Calculated properties

## cubic Hf2Zr6ON (Fm-3m, No. 225)
HSE06 hybrid DFT results
atomic volume: 19 Å³ per atom

## Hf5TiN6 (P-6m2), Nb substituting for Hf (site 3 of 3), 1 in 20
HSE06 hybrid DFT results
N(E) within ~0.4 eV of E_F: 0.198 states/eV per atom

## vacancy-ordered double perovskite Cs2HfBr6 (Fm-3m), (111) surface, 18.7 Å film
r2SCAN+rVV10+SOC results
surface formation energy: 0.2 J m-2

## NiAs-type MgTe (P63/mmc)
HSE06 hybrid DFT results
calculated largest spacing between adjacent energy levels near the Fermi level: 1.500 eV
calculated E_LUMO − E_HOMO: 1.500 eV
experiment: MgTe (phase not stated): band gap 3.49 eV

## triclinic ordered Sn0.5Ge2.5C (P1, No. 1), neutral Sn monovacancy (V_{Sn}), 32-atom cell
optB88-vdW results
N(E) within ~0.4 eV of E_F: 0.184 states/eV per atom

## Rb2NaTlF6 (Fm-3m), Sn substituting for Tl, 1 in 4
HSE06 hybrid DFT results
calculated largest spacing between adjacent energy levels near the Fermi level: 5.220 eV
calculated E_LUMO − E_HOMO: 0.000 eV

## monoclinic Sc4SiTe3 (P2/c, No. 13)
HSEsol results
N(E) within ~0.4 eV of E_F: 0.355 states/eV per atom

## hexagonal Ca2CuAl3(10-10) slab (P6_3/mmc, No. 194), 14.5 Å film
r2SCAN meta-GGA results
surface formation energy: 0.9 J m-2

## hexagonal Zr6VTe2 (P-62m, No. 189), Te-site Br (Br_{Te}), 16.7% Br
HSE06 hybrid DFT results
N(E) within ~0.4 eV of E_F: 0.620 states/eV per atom

## monoclinic Sr2ScZrO6 (P2_1/c, No. 14)
DFT (PBEsol) results
N(E) within ~0.4 eV of E_F: 0.886 states/eV per atom

## tetragonal V5RhPt4(110) slab (P4/mmm, No. 123), 7.6 Å film
r2SCAN meta-GGA results
E_vac − E_F: 4.8 eV

## orthorhombic TaW2Mo(010) slab (Imm2, No. 44), 6.7 Å film
vdW-DF3-opt1 results
remark: doubtful
N(E) within ~0.2 eV of E_F: 1.002 states/eV per atom

## Mn2Co2SiGe (P-6m2), (11-20) surface, 6.0 Å film
DFT-LDA results
remark: doubtful: it includes the strain energy of another functional's geometry
surface formation energy: 2.5 J m-2

## orthorhombic Sc2Pt2Ga(100) slab (Immm, No. 71), 6.3 Å film
MACE-MPA-0 (machine-learned potential) results
surface formation energy: 1.3 J m-2

## monoclinic BaAuSbSe3 (P2_1/m, No. 11)
DFT (PBEsol) results
bulk elastic modulus: 44 GPa

## hexagonal Y2Ir3Ga (P6_3/mmc, No. 194)
PET-MAD-S 1.6 (machine-learned potential) results
elastic constant C44: 44.42 GPa
isotropic Poisson ratio (VRH): 0.313
polycrystalline longitudinal sound velocity: 4.394 km/s
shear sound speed (polycrystalline): 2.291 km/s
elastic-constant Debye temperature T_D: 292.1 K

## tetragonal RuCu2Al3 (P4/mmm, No. 123), neutral Al monovacancy (V_{Al}) (8-fold site), 24-atom cell
WC results
remark: doubtful
N(E) within ~0.4 eV of E_F: 0.289 states/eV per atom

## orthorhombic LaY3In2(110) slab (Pmc2_1, No. 26), 9.3 Å film
BEEF-vdW results
remark: doubtful: it includes the strain energy of another functional's geometry
surface formation energy: 1.0 J m-2

## ZnTe (R-3m), sheet, 1 layer
HSE06+D3 results
⟨d_NN⟩: 2.650 Å
thickness d from the bottommost to the topmost atom: 3.734 Å
a: 4.298 Å

## orthorhombic TiNiP(001) slab (Pnma, No. 62), 13.7 Å film
HSE06 hybrid DFT results
N(E) within ~0.2 eV of E_F: 0.506 states/eV per atom

## tetragonal YGeS (P4/nmm, No. 129)
PET-OMAD-S (machine-learned potential) results
elastic constant C44: 44.34 GPa
isotropic Poisson ratio (VRH): 0.234
polycrystalline longitudinal sound velocity: 5.383 km/s
shear sound speed (polycrystalline): 3.172 km/s
elastic-constant Debye temperature T_D: 384.5 K

## monoclinic Pt3Au2Cu4 (C2/m, No. 12), neutral antisite Cu on the Pt sublattice (Cu_{Pt}) (next to 3 Au, 6 Cu and 3 Pt), 36-atom cell
HSE06 hybrid DFT results
N(E) within ~0.4 eV of E_F: 0.260 states/eV per atom

## tetragonal TiNb2Ge2 (P4/mbm, No. 127), neutral Ti monovacancy (V_{Ti}), 30-atom cell
DFT-LDA results
N(E) within ~0.4 eV of E_F: 0.501 states/eV per atom

## tetragonal Rh4Zn2SnSi (P4/mmm, No. 123)
r2SCAN+SOC results
N(E) within ~0.4 eV of E_F: 0.309 states/eV per atom